r²SCAN+rVV10 run on InPSe₂S₂ (space group P1) finished: bulk over shear modulus = 1.86, longitudinal sound speed = 3.30 km/s, transverse sound speed = 1.85 km/s, mean sound speed = 2.06 km/s, Debye temperature = 207 K, minimum lattice thermal conductivity = 0.44 W/(m K)
DFT (r2SCAN) run on Be₂PN₃ (space group Cmc2₁) finished: elastic constant (C44) = 180 GPa, elastic constant (C55) = 165 GPa, elastic constant (C66) = 189 GPa
r²SCAN+U+rVV10 shifted to the HSE06 gap run on potassium oxopentachloromolybdate(V) (space group Pnma) finished: refractive index at long wavelengths = 1.89, electronic permittivity = 3.57, refractive index at 589 nm = 1.96, birefringence at long wavelengths = 0.011, birefringence at 589 nm = 0.011, Abbe number = 14
DFT (r2SCAN) run on ScMg₅In₂ (space group Amm2) finished: elastic constant (C11) = 92.2 GPa, elastic constant (C12) = 25.6 GPa, elastic constant (C13) = 33.9 GPa, elastic constant (C22) = 99.0 GPa, elastic constant (C23) = 29.1 GPa, elastic constant (C33) = 81.3 GPa
DFT (r2SCAN) run on Sc₆GaTe₃S₂ (space group C2/m) finished: nearest neighbours (Sc–S) = 2.65 Å, nearest neighbours (Sc–Ga) = 2.66 Å, nearest neighbours (Sc–Te) = 2.97 Å
DFT (r2SCAN) run on Ca5Rh12Ga7 (space group R-3m) finished: electrons per atom (filled shells, Rh 4d) = 8.5, band centre from the Fermi level (filled shells, Rh 4d) = -2.09 eV, electrons per atom (filled shells, Ga 4s) = 1.2, band centre from the Fermi level (filled shells, Ga 4s) = -6.84 eV, electrons per atom (filled shells, Ga 4p) = 2.1, band centre from the Fermi level (filled shells, Ga 4p) = -3.17 eV
DFT (r2SCAN) run on GdCuOTe (space group P4/nmm) finished: energy above hull = 33 meV/atom, cohesive energy = 5.24 eV/atom, density = 7.98 g/cm³, formation energy with spin-orbit coupling = -1.981 eV/atom
DFT (r2SCAN) run on AuZn8Ga2 (space group C2/m) finished: nearest neighbours (Zn–Zn) = 2.47 Å, nearest neighbours (Au–Zn) = 2.58 Å, nearest neighbours (Zn–Ga) = 2.60 Å